Calculated properties

dissociation of adsorbed HCOOH into adsorbed CHOH and O on CH2CHCH2-precovered Ru(0001) (2.9 CH2CHCH2 per nm²), surface cell area 1.02 nm²
functional: harmonic transition-state theory on rev-vdW-DF2
remark: this method missed its lab check on clean surfaces' barriers; an adsorbed state may be short-lived
log10(k_rev/s⁻¹) at 300 °C, per site at unit coverages: 4.2

decomposition of surface-bound HCOOH to surface-bound CHOH and O on Mo(321) with 10.8 coadsorbed F atoms per nm², surface cell area 1.11 nm²
functional: harmonic transition-state theory on RPBE//rev-vdW-DF2
log10(k_rev/s⁻¹) at 300 °C, per site at unit coverages: 6.1

the reaction CCCC(CF)O* → CCCC(C)O* + F* on Al/Cu-terminated θ-CuAl2(101)
functional: harmonic transition-state theory on rev-vdW-DF2
remark: this method missed its lab check on barriers; a lower minimum than the products' lies just after the saddle; the barrier may be far too high, as the top wasn't joined to the reactant; no saddle, as the path falls straight to the products
log10(k_rev/s⁻¹) at 300 °C, per site at unit coverages: -9.5

surface step Rh(chd)* → Rh(cyclo[CH2CHCHCHCHCH])* + H* on the Rh(100) surface, chd: 1,3-cyclohexadiene
functional: harmonic transition-state theory on rev-vdW-DF2
remark: this method missed its lab check on barriers; a bond is so stretched that an adsorbate may be little more than its pieces
log10(k_rev/s⁻¹) at 300 °C, per site at unit coverages: 0.9

the reaction Si2H6* + Cl* → SiH3SiH2* + HCl* on Si-terminated CoSi2(111) precovered with 9.0 Cl per nm², 1.12 nm² cell
functional: harmonic transition-state theory on rev-vdW-DF2
remark: this method missed its lab check on clean surfaces' barriers; the surface itself rearranges; the layer rearranges into a higher form than its reference, and a lower one may exist; an adsorbed state may be short-lived; the barrier may be too high, as the path starts above the reactants' lowest state; may include a further rebuilding of the surface
log10(k_rev/s⁻¹) at 300 °C, per site at unit coverages: -1.9

NH3* decomposition to NH2* and H* on the (211) face of iridium carrying 1.6 acetylacetonate groups per square nanometer, 1.82 nm² cell, acac: acetylacetonate
functional: harmonic transition-state theory on optB88-vdW//rev-vdW-DF2
remark: the same calculation in rev-vdW-DF2 missed its lab check on clean surfaces' barriers; the layer has a lower arrangement that the search missed; counts from the reactant's rearranged layer; the search may have missed a lower arrangement of the layer
log10(k_rev/s⁻¹) at 300 °C, per site at unit coverages: -0.2

reaction Al(CH3)3* → Al(CH3)2* + CH3* on Al-terminated RuAl(100) precovered with 2.5 (EtCp) per nm², surface cell area 1.61 nm²
functional: harmonic transition-state theory on r2SCAN+rVV10//rev-vdW-DF2
remark: the same calculation in rev-vdW-DF2 missed its lab check on clean surfaces' barriers; the layer rearranges into a higher form than its reference, and a lower one may exist; an adsorbed state may be short-lived; the barrier may be far too high, as the path may not begin at the reactant's lowest pose; the saddle has no imaginary mode on a rigid slab; the search may have missed a lower arrangement of the layer
log10(k_rev/s⁻¹) at 300 °C, per site at unit coverages: 10.8

the reaction MoOBr* → MoBr* + O* on Si-terminated Mo3Si(110) precovered with 8.9 O per nm², 1.35 nm² cell
functional: harmonic transition-state theory on optB88-vdW//rev-vdW-DF2
remark: the same calculation in rev-vdW-DF2 missed its lab check on clean surfaces' barriers; the surface itself rearranges; the layer rearranges into a lower form than its reference; the layer has a lower arrangement that the search missed; the layer rearranges into a higher form than its reference, and a lower one may exist
log10(k_rev/s⁻¹) at 300 °C, per site at unit coverages: 3.9

the reaction TaCp2N* → TaCp2* + N* on N-terminated ε-TaN(10-11)
functional: harmonic transition-state theory on r2SCAN+rVV10//rev-vdW-DF2
remark: the same calculation in rev-vdW-DF2 missed its lab check on barriers; the saddle has no imaginary mode on a rigid slab; the barrier may be far too high, as the path may not begin at the reactant's lowest pose
log10(k_rev/s⁻¹) at 300 °C, per site at unit coverages: 0.6

the reaction [CH3][N]1[SiH]2[N]([CH3])[C]12[CH3]* → cyclo[C(CH3)(NCH3)N(CH3)SiH]* on Ni/Si-terminated NiSi(010) (axes b < a < c)
functional: harmonic transition-state theory on rev-vdW-DF2
remark: this method missed its lab check on barriers; it probably has a faster way to split; further bonds break past the saddle
log10 kr (s⁻¹) for the reverse reaction at 300 °C: 13.1
log10 γ at 300 °C, γ = reaction probability per gas-surface collision: 0.0